Simulation summary

compound, symmetry, system, theory, remark, result, experiment
CsSc9Se12, P31m, -, r2SCAN, -, mean surface energy of the equilibrium shape 0.30 J/m²; share of the equilibrium shape on its main form of face 53 %; flatness of the equilibrium shape 2.79; elongation of the equilibrium shape 1; sphericity of the equilibrium shape 0.73; formation energy of a 5 nm particle -1.812 eV per atom, -
Sc18CsTe21, No. 189, -, r2SCAN+rVV10, -, mean surface energy of the equilibrium shape 0.37 J/m²; share of the equilibrium shape on its main form of face 64 %; flatness of the equilibrium shape 3.28; elongation of the equilibrium shape 1; sphericity of the equilibrium shape 0.71; formation energy of a 5 nm particle -1.279 eV per atom, -
In2Fe5Ti6, No. 65, -, r2SCAN, -, mean surface energy of the equilibrium shape 1.27 J/m²; share of the equilibrium shape on its main form of face 53 %; flatness of the equilibrium shape 2.23; elongation of the equilibrium shape 1.04; formation energy of a 5 nm particle -0.005 eV per atom, -
ordered Sn0.5Ge0.5Te, No. 14, -, r2SCAN+rVV10, -, mean surface energy of the equilibrium shape 0.33 J/m²; share of the equilibrium shape on its main form of face 28 %; flatness of the equilibrium shape 1.29; elongation of the equilibrium shape 1.38; sphericity of the equilibrium shape 0.90; formation energy of a 5 nm particle -0.055 eV per atom, -
TaTlF6, No. 166, -, r2SCAN, -, mean surface energy of the equilibrium shape 0.11 J/m²; share of the equilibrium shape on its main form of face 57 %; flatness of the equilibrium shape 1; elongation of the equilibrium shape 1.09; sphericity of the equilibrium shape 0.91; formation energy of a 5 nm particle -3.188 eV per atom, -
barium pyroborate (Ba2B2O5), No. 14, -, r2SCAN, with most of the surface rearranged, mean surface energy of the equilibrium shape 0.52 J/m²; share of the equilibrium shape on its main form of face 41 %; flatness of the equilibrium shape 1.61; elongation of the equilibrium shape 1.24; sphericity of the equilibrium shape 0.80; formation energy of a 5 nm particle -2.896 eV per atom, -
Ti2Pt2Ag2O9, No. 165, face: (0 0 1), r2SCAN, -, mean surface energy of the equilibrium shape 0.94 J/m²; share of the equilibrium shape on its main form of face 45 %; flatness of the equilibrium shape 1.89; elongation of the equilibrium shape 1; sphericity of the equilibrium shape 0.85; formation energy of a 5 nm particle -1.456 eV per atom, -
Nb4Hf2Ba4O13, No. 139, -, r2SCAN, -, mean surface energy of the equilibrium shape 0.90 J/m²; share of the equilibrium shape on its main form of face 52 %; flatness of the equilibrium shape 2.15; elongation of the equilibrium shape 1; formation energy of a 5 nm particle -2.982 eV per atom, -
LiCuO2, Cmcm, -, r2SCAN, -, mean surface energy of the equilibrium shape 0.56 J/m²; share of the equilibrium shape on its main form of face 58 %; flatness of the equilibrium shape 2; elongation of the equilibrium shape 2.15; sphericity of the equilibrium shape 0.69; formation energy of a 5 nm particle -1.194 eV per atom, -
Os4GdCsSi4, No. 123, -, r2SCAN, -, mean surface energy of the equilibrium shape 0.76 J/m²; share of the equilibrium shape on its main form of face 68 %; flatness of the equilibrium shape 4.63; elongation of the equilibrium shape 1; sphericity of the equilibrium shape 0.65; formation energy of a 5 nm particle -0.213 eV per atom, -
marcasite sodium superoxide, -, -, r2SCAN+rVV10, -, mean surface energy of the equilibrium shape 0.34 J/m²; share of the equilibrium shape on its main form of face 71 %; flatness of the equilibrium shape 1.3; elongation of the equilibrium shape 1.25; formation energy of a 5 nm particle -0.855 eV per atom, -
Ti16BaN20, No. 166, -, r2SCAN, -, mean surface energy of the equilibrium shape 0.95 J/m²; elongation of the equilibrium shape 1, -
Cu6Ni2Tb3CsSi6As2, No. 115, -, r2SCAN, -, mean surface energy of the equilibrium shape 0.66 J/m²; share of the equilibrium shape on its main form of face 64 %; flatness of the equilibrium shape 3.67; elongation of the equilibrium shape 1; sphericity of the equilibrium shape 0.71; formation energy of a 5 nm particle -0.486 eV per atom, -
Na3AsTe3, No. 198, -, r2SCAN+rVV10, -, mean surface energy of the equilibrium shape 0.34 J/m²; share of the equilibrium shape on its main form of face 41 %; flatness of the equilibrium shape 1; elongation of the equilibrium shape 1; sphericity of the equilibrium shape 0.95; formation energy of a 5 nm particle -0.640 eV per atom, -
LiC6, No. 191, -, r2SCAN, -, mean surface energy of the equilibrium shape 0.94 J/m²; share of the equilibrium shape on its main form of face 51 %; flatness of the equilibrium shape 5.6; elongation of the equilibrium shape 1; sphericity of the equilibrium shape 0.59; formation energy of a 5 nm particle 0.075 eV per atom, -
LaTeBr, No. 62, -, r2SCAN+rVV10, -, mean surface energy of the equilibrium shape 0.35 J/m²; share of the equilibrium shape on its main form of face 44 %; flatness of the equilibrium shape 1.25; elongation of the equilibrium shape 1.37; sphericity of the equilibrium shape 0.87; formation energy of a 5 nm particle -1.910 eV per atom, -
ScBiSe3, No. 62, -, r2SCAN+rVV10, -, mean surface energy of the equilibrium shape 0.39 J/m²; share of the equilibrium shape on its main form of face 48 %; flatness of the equilibrium shape 1.92; elongation of the equilibrium shape 1.1; sphericity of the equilibrium shape 0.81; formation energy of a 5 nm particle -1.093 eV per atom, -
Bi2Y3CsSe2, No. 166, -, r2SCAN+rVV10, -, mean surface energy of the equilibrium shape 0.53 J/m²; share of the equilibrium shape on its main form of face 64 %; flatness of the equilibrium shape 1.28; elongation of the equilibrium shape 1; sphericity of the equilibrium shape 0.85; formation energy of a 5 nm particle -1.425 eV per atom, -
germanium (Ge), No. 178, -, r2SCAN+rVV10, -, mean surface energy of the equilibrium shape 1.11 J/m²; share of the equilibrium shape on its main form of face 39 %; flatness of the equilibrium shape 1; elongation of the equilibrium shape 1.15; sphericity of the equilibrium shape 0.96; formation energy of a 5 nm particle 0.271 eV per atom, Ge (Fd-3m): surface energy 1.06 J/m² ({111} implied)
Ta2Zr, No. 139, -, r2SCAN, -, mean surface energy of the equilibrium shape 1.90 J/m²; share of the equilibrium shape on its main form of face 34 %; flatness of the equilibrium shape 1.45; elongation of the equilibrium shape 1; sphericity of the equilibrium shape 0.90; formation energy of a 5 nm particle 0.377 eV per atom, -
SrCa2F6, P-6, -, r2SCAN+rVV10, -, mean surface energy of the equilibrium shape 0.89 J/m²; share of the equilibrium shape on its main form of face 34 %; flatness of the equilibrium shape 1.05; elongation of the equilibrium shape 1; sphericity of the equilibrium shape 0.96; formation energy of a 5 nm particle -4.166 eV per atom, -
Mo4GaLiO8, No. 216, -, r2SCAN+U, -, mean surface energy of the equilibrium shape 1.26 J/m²; flatness of the equilibrium shape 1; elongation of the equilibrium shape 1; formation energy of a 5 nm particle -1.876 eV per atom, -
1T'-tantalum ditelluride, -, -, rev-vdW-DF2, -, mean surface energy of the equilibrium shape 0.40 J/m²; share of the equilibrium shape on its main form of face 49 %; flatness of the equilibrium shape 2.52; elongation of the equilibrium shape 1.01; sphericity of the equilibrium shape 0.78; formation energy of a 5 nm particle -0.249 eV per atom, -
KCa4Hg2GaC16, P-3m1, -, r2SCAN+rVV10, -, mean surface energy of the equilibrium shape 0.69 J/m²; share of the equilibrium shape on its main form of face 68 %; flatness of the equilibrium shape 5.14; elongation of the equilibrium shape 1; sphericity of the equilibrium shape 0.61; formation energy of a 5 nm particle -0.020 eV per atom, -